Crystal & Symmetry & Functional & Result \\
\hline
Ca[B(OH)4]2 & P-1 & r2SCAN+rVV10 & effective mass of electrons in the layer plane 0.55 m₀; electron DOS effective mass 0.53 m₀; effective density of states for electrons at T = 300 K 9.7e+18 cm⁻³; energy distance from the lowest conduction band to the next 1.43 eV; hole effective mass 12 m₀; in-plane hole mass 14 m₀ \\
trigonal La₂Au₄GeBi & P3̄m1 & DFT-r2SCAN & abs. cross section per particle volume (small sphere in water, 400–700 nm) 15 μm²/μm³; abs. cross section per particle volume (small sphere in water, 700–1350 nm) 5.9 μm²/μm³ \\
orthorhombic BaUO₃ (barium uranate(IV)) & Imma & r2SCAN+U shifted to the HSE06 gap & a-axis refractive index at 589 nm 2.10; refractive index along the b axis at 589 nm 2.11; refractive index along the c axis at 589 nm 2.10 \\
V2H & C2/m & DFT-r2SCAN & density of states at the Fermi level 0.71 per eV per atom \\
Pd2CuSn & Pmmn & DFT-r2SCAN & hyperbolic window width 0.00 eV; average interband dielectric loss factor ε″ over the 800–2500 nm band 13 \\
trigonal Sc₂MgRh₃ & P3̄m1 & DFT-r2SCAN & Re ε_r at 633 nm wavelength -5.9; imaginary part of the dielectric function at 633 nm 13 \\
orthorhombic Mn₄BiSb₃ & Pmm2 & DFT-r2SCAN & Mn 3d partial density of states at the Fermi level per eV per Mn atom 0.39; Bi 6s partial density of states at the Fermi level per eV per Bi atom 0.013; Bi 6p partial density of states at the Fermi level per eV per Bi atom 0.30; Sb 5s partial density of states at the Fermi level per eV per Sb atom 0.023; Sb 5p partial density of states at the Fermi level per eV per Sb atom 0.32 \\
C2H14N6O6P2Zn & Fdd2 & r2SCAN+rVV10 & V_zz(Zn) 2.95 ×10²¹ V/m²; electric field gradient asymmetry η at the zinc nucleus 0.89; Zn quadrupolar coupling magnitude 8.70 MHz; Zn NQR frequency ν_NQR (highest line) 2.34 MHz; V_zz(C) 2.84 ×10²¹ V/m²; electric field gradient asymmetry η at the carbon nucleus 0.05 \\
trigonal TlCrTeO₆ & P3̄1c & r2SCAN shifted to the HSE06 gap & calculated absorption edge offset above E_g 0.23 eV; direct absorption onset at α = 10 μm⁻¹ 3.30 eV; absorption coefficient at 589 nm from direct transitions 1.8 per μm; ideal solar cell efficiency for a 0.5 μm thick absorber with direct absorption only 21.5 % \\
Ag2SiTe3 & Cc & GW (G0W0@r2SCAN) & calculated E_g 1.16 eV \\
C14H10O2N2Br2 & P-1 & r2SCAN+rVV10 & formation energy per atom -0.08 eV/atom \\
tetragonal MgZnSn₂As₄ & I4̄ & r2SCAN+rVV10 & shear modulus μ 29.0 GPa; Young's modulus E 74.9 GPa; Poisson ratio (ν) 0.29; ρ 4.98 g/cm^3; bulk modulus 59.5 GPa; universal anisotropy index A^U 0.70 \\
triclinic C₈H₁₅ClN₄O₃ & P1̄ & r2SCAN+rVV10 & calculated E_g 2.48 eV \\
rhombohedral ordered Mg₀.₇₅Cd₀.₂₅Cl₂ & R3̄m & DFT-HSE06 & calculated E_g 5.62 eV \\
SrCu3O4 & Pm-3n & DFT-r2SCAN & average copper spin moment with its induced spin polarisation included 0.72 μB \\
monoclinic Li₂LaYTe₄ & P2/m & r2SCAN+rVV10 & electron occupation of the 5p subshell per tellurium atom 4.8; mean energy of the filled tellurium 5p states measured from the valence band edge -1.82 eV \\